At the ωB97X-D3(BJ) level, gaseous BBr2NHN(CH3)2 shows a μ of 3.83 D.
According to r2SCAN, an O atom (bonded to 1 Ga and 2 Zn; 3.43 Å from the defect) at interstitial H (charge +1; as a hydroxyl; nearest metals Zn at 2.5 Å, Zn at 2.6 Å, Zn at 2.6 Å, Zn at 2.7 Å and Zn at 2.7 Å) in a-Ga-Zn-O (cation ratio Ga:Zn = 1:5) (remark: such values missed their lab check; a learned potential made the glass; includes a lasting rearrangement of the glass) has a nuclear quadrupole coupling constant C_Q of ¹⁷O of 2.48 MHz and a quadrupolar asymmetry parameter ηQ of 0.86.
At the rev-vdW-DF2//r²SCAN+rVV10 level, the removal of one surface atom as GaF3(g) on GaN(101̄0) terminated by one NH₂ per top Ga and one H per top N, loaded with 8.1 HF/nm² (A = 0.99 nm² per surface cell) (remark: not checked against measurements; an upper bound) shows a lowest removal energy found among the sites, with any ligands supplied by the surface of 4.08 eV.
According to ωB97M-V/C-PCM//B3LYP-D4, Si–Si bond scission in SiH(OH)₂-SiH₃ (Si cluster model) by aqueous F⁻ in the presence of NH₄⁺ (3 more waters included explicitly, 1 mol dm⁻³ etchant with its components already associated, proceeds associatively) (remark: this method missed its lab check) has a maximum Gibbs energy rise from the reactants or any minimum to a later transition state at 25 °C of 41.5 kJ/mol and a log10 of the per-bond transition state theory rate in s⁻¹ at 25 °C with 1 M preformed etchant complex of 5.5.
At the RPBE on rescaled PBEsol geometries level, the Co impurity on the (0001) surface of Ru in #194 (Co substituting for a surface Ru atom at the foot of the close-packed A step (square microfacet), one per 8.1 Å of step, unreconstructed vicinal (011̄9) surface, alternating A and B steps, mean terrace width 10.5 Å) shows a local magnetic moment on Co of 1.3 μB.
At the r²SCAN+rVV10 level, an isolated W adatom on Mo(110) with 25% Ge in the top layer (remark: not checked against measurements; the added element's arrangement is assumed) shows a minimum activation energy for surface diffusion by hopping of 1.063 eV and an activation energy for adatom exchange with a surface atom of 0.420 eV.
According to r²SCAN + Kubo-Greenwood on PBEsol geometries, fluorine atoms randomly occupying silicon lattice sites in NiSi₂ in #225 (2.9 defects per 100 lattice sites, i.e. 4% of the Si sublattice, static lattice, directionally averaged) (remark: many defects may have changed form on relaxing; not fully relaxed) has an electrical resistivity in the T → 0 limit of 88.5 μΩ cm and a ρ_res/c (c = defect concentration) of 31 μΩ cm per % of sites.
According to r2SCAN, an O atom (bonded to 1 In and 3 Zn; 3.93 Å from the defect) at an O vacancy holding two H (charge +2; as one H on metal and a hydroxyl; the missing O was bonded to 1 In and 3 Zn; nearest metals Zn at 1.9 Å, Zn at 2.0 Å, In at 2.2 Å, Zn at 2.2 Å and Zn at 2.8 Å) in amorphous In-Zn oxide (In:Zn = 1:2) (remark: not checked against measurements; a learned potential made the glass; without the cell's charged background, about 0.2 eV higher per unit of positive charge; with the core hole its sign may differ) has a ΔEB(O 1s, initial state) with respect to the pristine-film O average of 0.00 eV and an initial-state oxygen 1s core-electron binding energy minus that of the same atom without the defect of 0.11 eV.
According to HSE06 band edges on the r²SCAN+rVV10 line-up, an orthorhombic (Pca2_1) Hf₀.₅Zr₀.₅O₂(001) ferroelectric capacitor with Mo(110) electrodes at zero bias (film of 8 cation layers, cation-ordered alloy, lattice-matched bcc Mo, sharp interfaces and one domain, cubic fluorite as the P = 0 reference, first metal plane of the top electrode made of Ta, P down, away from the top interface) (remark: this method missed its lab check) has an electron barrier Φe at the interface with negative bound polarization charge of 1.72 eV, an n-type Schottky barrier with polarisation pointing towards the interface of 1.91 eV, a hole barrier height for polarization directed away from the interface of 4.05 eV and a p-type SBH (polarization into the interface) of 3.86 eV.
At the RPBE//r²SCAN+rVV10 level, the reaction Ge-H* + SiH3(NiPr2) → Ge-NiPr2* + SiH4 (ligand's swap with surface hydrogen) on Ge(100)-(2×1), with one H on each dimer atom (1.28 nm² cell) (remark: not checked against measurements) shows an adsorption energy of the reactant before it reacts (negative values mean binding) of 0.44 eV, a ΔE_rxn from the separated reactants to the separated products of 1.20 eV, an E(separated products, best site found) − E(separated reactants) of 0.86 eV, a ΔE_rxn from the separated reactants to the adsorbed products, prior to desorption of 1.42 eV and an energy of desorption of the gaseous product of -0.22 eV.
At the r2SCAN level, H_i at the SiO₂/GaN interface for both polarities of GaN (1.5 Å into the amorphous SiO2 from interface 1, the Ga face, (0001), of GaN against SiO2, bonded to 1 O at charge +1, bonded to 1 Ga at charge -1) (remark: one site in one model; the H stays a proton, with its electrons on the stack's own atoms; the same calculation in HSE06 missed its lab check) shows an effective correlation energy U (negative for negative-U behavior), charge state 0 of -0.80 eV.
At the HSE06 (partly with r²SCAN force constants) + T-matrix and Boltzmann transport level, Pb on Mg's site in MgO in Fm-3m (charge +2, no free-carrier scattering, 1e20 defects/cm³) (remark: the same calculation in r2SCAN missed its lab check on dopants that give free carriers) shows a lattice thermal conductivity κL at 300 K in the mass-only approximation for defect scattering of 41.8 W m⁻¹ K⁻¹.
At the HSE06 on r²SCAN+rVV10 geometries level, HfO₂ in the centrosymmetric orthorhombic Pbcn structure with yttrium and titanium substituting for 12.5% and 6.25% of the cations, respectively, and charge-balancing vacancies at 3.12% of the oxygen positions (zero stress, one Hf₂₆Y₄Ti₂O₆₂ special quasirandom structure (SQS)) (remark: not checked against measurements; the polar phase is strongly distorted) shows an energy relative to the polar orthorhombic Pca2_1 phase of 52.5 meV per formula unit.
At the HSE06 level, a complex of Cl substituting for O and Mg substituting for Al in α-Al₂O₃ (charge +1, spin 1/2, about C1 symmetry, nucleus: Al with 6 O at 1.82 to 2.03 Å, 1.86 Å from the atom with the most spin) (remark: this charge is never the stable one; the isotropic part lacks core polarization) shows an isotropic component of the aluminum-27 hyperfine interaction of -27.5 MHz and a b(²⁷Al) = (A∥ − A_iso)/2 of 0.94 MHz.
According to transition-state theory on r²SCAN+rVV10, the reaction AsH2C(CH3)3(g) + Cl* → AsHC(CH3)3* + HCl(g) (exchange with a surface group; the molecule's H atom bonds to the surface group's Cl atom, and the rest of the molecule stays on the surface) at a surface Ga atom on otherwise clean GaAs(111)A-2×2 (a neighbouring As bears H, 1.66 nm² cell) (remark: not checked against measurements; the barrier may be largely the molecule's release from another site; the products lie above the transition state) has a log10 k (s⁻¹) for barrier crossing from the adsorbed state, 400 °C of 1.1, a log10 k (s⁻¹) for barrier crossing from the adsorbed state, 550 °C of 3.3 and a log10 k (s⁻¹) for barrier crossing from the adsorbed state, 700 °C of 4.8.
According to r²SCAN+rVV10, a short-circuited metal/ferroelectric/metal stack of wurtzite Al₀.₆₇Sc₀.₃₃N (0001) on Pt(111), topped by Pd(111) (8 cation planes thick, ordered alloy with zigzag chains of the rarer cation, fcc Pt and fcc Pd strained to fit the film, abrupt single-domain model, polarized away from the top interface, at the interface that the polarization points toward) (remark: not checked against measurements) has a number of contacts per unit area between film Al and electrode Pt atoms of 10.9 per nm², a minimum Al(film)–Pt(electrode) interatomic distance d_min of 2.52 Å, an average length of interfacial contacts between Al atoms of the film and Pt atoms of the electrode of 2.71 Å, a number of contacts per unit area between film Sc and electrode Pt atoms of 14.5 per nm², a minimum Sc(film)–Pt(electrode) interatomic distance d_min of 2.69 Å and an average length of interfacial contacts between Sc atoms of the film and Pt atoms of the electrode of 3.14 Å.
At the r²SCAN+rVV10 on rev-vdW-DF2 geometries level, an ordered monolayer of the phosphonic acid C11H26NO3P (R-PO(OH)2 → RPO3H* + ½ H2, R = 11-aminoundecyl) on bare Al(111) (3.63 molecules per nm², 1 per cell) (remark: this kind of calculation missed its lab check; such changes were mostly too negative; a thicker slab binds a little more weakly) shows a work-function modification Δϕ due to the coating of -2.44 eV.
According to RPBE, a periodically ordered alloy containing 1 Sb_Cu per 16 Cu lattice sites in Cu in #225 (neutral Im-3m Cu₁₅Sb cell, [110] uniaxial tensile loading, all other stresses relaxed to zero) has a σ_true at 1% tensile strain of 0.97 GPa, a σ_true at 2.5% tensile strain of 2.04 GPa, a σ_true at 5% tensile strain of 3.13 GPa, a σ_true at 5.6% tensile strain of 3.26 GPa, a σ_true at 6.2% tensile strain of 3.36 GPa and a σ_true at 7.5% tensile strain of 3.44 GPa.
According to B3LYP-D4/C-PCM, the second transition state in the aqueous cleavage of the Si-O bond of Si(CH3)(OH)2-OSi(OH)3 (a cluster model of a low-k organosilicate) by H2PO4⁻ (3 further explicit waters, etchant at 1 mol/L, associative path; at this point: Si-O breaks and H transfer) has a Si–O distance to the leaving group of 2.001 Å and a magnitude of the unstable-mode frequency of 683 cm-1.
According to HISS, extra O atom at an interstitial site near the amorphous Al₂O₃/amorphous SiO₂ interface (3.4 Å from interface 1 on the a-Al₂O₃ side, q = +1: 1 O + 1 Si neighbours, q = -2: 2 Si neighbours) (remark: one site in one model; the defect moves or rebonds away from this site; its depth differs with its charge; the same calculation in HSE06 missed its lab check) has an E(+1/0) − EV, with EV of amorphous Al₂O₃ of 1.32 eV.
According to RPBE//rev-vdW-DF2, CH₃NC(CH₂)NCH₃(ads) → CH₃NCNCH₃(ads) + CH₂(ads) on CoSi₂(111) (Si termination, Cl precoverage 5.4 nm⁻²) (lateral cell area: 1.12 nm²) (remark: the surface itself rearranges; the layer rearranges into a lower form than its reference; the layer has a lower arrangement that the search missed; counts from the reactant's rearranged layer; the barrier may be too low, as DFT didn't follow the whole path) has an energy barrier for the surface reaction from the adsorbed initial state of 1.01 eV and a reverse activation energy relative to the separately adsorbed products of 1.32 eV.
At the r²SCAN+rVV10 level, an orthorhombic (Pca2_1) ZrO₂(111) ferroelectric capacitor with Ru(0001) electrodes at zero bias (6 cation planes thick, hcp Ru strained to fit the film, abrupt single-domain model, polarization counted from cubic fluorite, with 1 O removed for each outermost cation at its top interface, polarized toward the top interface) (remark: not checked against measurements) shows an out-of-plane electric field Ez inside the film (negative if antiparallel to P) of -2.2 MV/cm.
At the r²SCAN with HSE06 band edges level, an interstitial P atom in orthorhombic perovskite PbZrO₃ in #55 (under the most favourable growth conditions for the dopant, Δμ_P = -3.52 eV relative to the elemental phase) (remark: a lower state may be missing; an unsure finite-size correction; not checked against measurements) shows a formation energy E_f of the defect with charge +5 for a Fermi level at the top of the valence band of -4.95 eV and a formation energy for EF in the middle of the band gap of 4.69 eV.
According to vdW-DF2, CF₄ on the unpassivated, Ti-terminated (111) surface of TiN (molecular adsorbate, areal density 1.08 nm⁻²) (remark: the same calculation in r2SCAN+rVV10 missed its lab check) has a binding energy to the surface (negative if bound) of -0.13 eV.